Calculated properties

r2SCAN gives the (100) surface of Pd7Te (Fm-3m) a surface energy of 1.33 J/m².